formula, space group, case, method, remark, result
TiPt2Se5Te, "Cm, monoclinic", at p = 6 GPa, DFT-LDA, -, density of states within about 0.2 eV of the Fermi level 0.216 states/eV per atom
Lu3AgGa2, P4/mmm, -, rev-vdW-DF2, -, density of states within about 0.2 eV of the Fermi level 0.688 states/eV per atom
intermetallic VCu3, "Pm-3m, cubic", -, OFR2, -, density of states within about 0.2 eV of the Fermi level 0.608 states/eV per atom; mean Fermi velocity 3.762 10⁵ m/s; spin polarisation near the Fermi level -7.56 %; largest spin moment on one atom 2.172 μB
PdAg, Pm-3m, -, rSCAN, "doubtful: the average over energy may be far from the value at the Fermi level itself, and can even change the other way", density of states within about 0.2 eV of the Fermi level 0.451 states/eV per atom
intermetallic CaRuZn, "Imma, orthorhombic", -, DFT-LDA, -, density of states within about 0.2 eV of the Fermi level 0.564 states/eV per atom
intermetallic TaW2Nb, "C2/m, monoclinic", at the lattice parameters of TaW2Mo, r2SCAN meta-GGA, -, "density of states within about 0.2 eV of the Fermi level 0.705 states/eV per atom; mean Fermi velocity 6.511 10⁵ m/s; Drude plasma energy (mean over directions) 8.046 eV; resistivity times mean free path, ρλ (mean over directions) 6.481 10⁻¹⁶ Ω m²"
La2CuGeAl6, P4mm, -, WC, -, density of states within about 0.2 eV of the Fermi level 0.434 states/eV per atom
magnesium zinc copper oxide (Mg2ZnCu2O5), "Imm2, orthorhombic", -, r2SCAN meta-GGA, -, density of states within about 0.2 eV of the Fermi level 0.236 states/eV per atom; spin polarisation near the Fermi level -99.16 %; largest spin moment on one atom 0.646 μB
intermetallic Ba2AgAu4Bi3, "P-4m2, tetragonal", -, rev-vdW-DF2, -, density of states within about 0.2 eV of the Fermi level 0.313 states/eV per atom
titanium tantalum antimonide (TiTaSb), "I4/mmm, tetragonal", under +1.8% shear between [001] and [110], HSE06 hybrid DFT, -, density of states within about 0.2 eV of the Fermi level 0.413 states/eV per atom; energy relative to the unstrained cell 0.721 meV/atom; shear stress 0.676 GPa
intermetallic Ag2CuZn, "P4mm, tetragonal", at the lattice parameters of Ir2CuZn, DFT (PBEsol), -, "density of states within about 0.2 eV of the Fermi level 0.272 states/eV per atom; Drude plasma energy (mean over directions) 9.070 eV; Drude plasma energy (in the basal plane) 9.125 eV; Drude plasma energy (along c) 8.960 eV; resistivity times mean free path, ρλ (mean over directions) 7.557 10⁻¹⁶ Ω m²; resistivity times mean free path, ρλ (in the basal plane) 7.233 10⁻¹⁶ Ω m²"
intermetallic AgCu2Sn, "I-4m2, tetragonal", -, DFT-LDA, -, density of states within about 0.2 eV of the Fermi level 0.260 states/eV per atom; mean Fermi velocity 9.788 10⁵ m/s
niobium titanium carbide (Nb2Ti2C3), "R3m, rhombohedral", -, DFT (PBEsol), -, density of states within about 0.2 eV of the Fermi level 0.479 states/eV per atom
1T-PtTe2, -, -, vdW-DF3-opt2, -, density of states within about 0.2 eV of the Fermi level 0.425 states/eV per atom; mean Fermi velocity 5.549 10⁵ m/s
CaPr2S3, P-3m1, -, DFT (PBEsol), -, density of states within about 0.2 eV of the Fermi level 2.063 states/eV per atom; spin polarisation near the Fermi level 86.26 %; largest spin moment on one atom 2.075 μB
intermetallic PtNi2Al, "I-4m2, tetragonal", -, AM05, -, density of states within about 0.2 eV of the Fermi level 1.214 states/eV per atom; mean Fermi velocity 2.127 10⁵ m/s; spin polarisation near the Fermi level -16.07 %; largest spin moment on one atom 0.114 μB